Simulation summary

PbGeO4 in I41md, No. 109 by PBEsol (remark: doubtful: the cell and its end members may not have kept one structure) => enthalpy of mixing ΔH_mix from the P42/mnm end members PbO2 and GeO2 92.90 meV atom⁻¹